TM run on SrPt2GaAl (space group I-4m2), (100) face, 8.4 Å film finished: workfunction = 3.6 eV